Calculated properties

We ran r2SCAN on the (111) surface of La15AgO24 (I4/m) and found that its ionization energy is 4.97 eV. When the (100) surface of orthorhombic CaTiO3 (Pnma) is calculated with r2SCAN, the ionization energy is 6.40 eV. We ran r2SCAN on the (11-20) surface of AuAlS2 (P63/mmc) and found that its ionization energy is 6.19 eV. We ran r2SCAN on the (110) Zn4PS2Br surface (Pmn2_1, orthorhombic) and found that its ionization energy is 5.94 eV. When the (010) CuTcO4 surface (Pbcn, orthorhombic) is calculated with r2SCAN+U+rVV10, the ionization energy is 6.00 eV. We ran r2SCAN on the (010) surface of CaLaAlHfO6 (Pc) and found that its ionization energy is 6.11 eV. When the (11-20) HgGa4As4Se surface (R3m, rhombohedral) is calculated with r2SCAN+rVV10, the ionization energy is 5.33 eV. When the (0001) WBSe3 surface (P-3m1, trigonal) is calculated with r2SCAN+rVV10, the ionization energy is 5.12 eV. We ran r2SCAN on the (110) orthorhombic SiS2 surface (Ibam, orthorhombic) and found that its ionization energy is 6.52 eV. When the (010) BaTaO2N surface (Cmc2_1, orthorhombic) is calculated with r2SCAN+rVV10, the ionization energy is 2.37 eV. When the (001) CaHg2ZnTe4 surface (I-42m, tetragonal) is calculated with r2SCAN+rVV10, the ionization energy is 5.64 eV. We ran r2SCAN on the (001) Ga5IrSi3O15 surface (P2_1/m, monoclinic) and found that its ionization energy is 6.36 eV. We ran r2SCAN+rVV10 on the (001) surface of AlTaO4 (C2/m) and found that its ionization energy is 7.18 eV. When the (111) Cs2SiF6 surface (Fm-3m, cubic) is calculated with r2SCAN+rVV10, the ionization energy is 7.86 eV. We ran r2SCAN on the (130) Tl2Ca2O5 surface (Cmc2_1, orthorhombic) and found that its ionization energy is 4.85 eV. When the (010) NiMo2O7 surface (P-1, triclinic) is calculated with r2SCAN+U+rVV10, the ionization energy is 8.42 eV. When the (01-18) Sr2PbSnTe4 surface (R-3m, rhombohedral) is calculated with r2SCAN, the ionization energy is 4.52 eV. When the (110) CaGeI4 surface (Cmmm, orthorhombic) is calculated with r2SCAN, the ionization energy is 6.04 eV. When the (011) Al3TaO7 surface (P-1, triclinic) is calculated with r2SCAN, the ionization energy is 7.86 eV. We ran r2SCAN+rVV10 on the (110) Cs2PtTe2 surface (C2/m, monoclinic) and found that its ionization energy is 3.02 eV. When the (110) InAlBi2 surface (I-42d, tetragonal) is calculated with r2SCAN+rVV10, the ionization energy is 4.40 eV. When the (201) Sr2CdS3 surface (P2/m, monoclinic) is calculated with r2SCAN+rVV10, the ionization energy is 4.86 eV. When the (0001) surface of KBiO3 (P-31c) is calculated with r2SCAN, the ionization energy is 4.70 eV. When the (10-10) surface of KBaPdTaO6 (P63mc) is calculated with r2SCAN+rVV10, the ionization energy is 5.31 eV. We ran r2SCAN on the (100) SrLaAlTaO5N surface (Imm2, orthorhombic) and found that its ionization energy is 6.06 eV. We ran r2SCAN on the (100) surface of Sc3SbS3 (I4132) and found that its ionization energy is 4.63 eV. When the (010) Zn2SbN3 surface (Cc, monoclinic) is calculated with r2SCAN+rVV10, the ionization energy is 6.35 eV. When the (110) surface of CuScTiSe2S2 (P4122) is calculated with r2SCAN, the ionization energy is 5.57 eV. We ran r2SCAN+U+rVV10 on the (20-1) surface of Na2Co5O10 (C2/m) and found that its ionization energy is 6.23 eV. When the (-212) surface of Ni7Sc2O10 (P-1) is calculated with r2SCAN+U, the ionization energy is 5.00 eV. When the (101) Mg4Ni3O8 surface (Cmmm, orthorhombic) is calculated with r2SCAN, the ionization energy is 4.61 eV. When the (001) SrNd2O4 surface (Pnma, orthorhombic) is calculated with r2SCAN (remark: 4f levels left out), the ionization energy is 5.67 eV.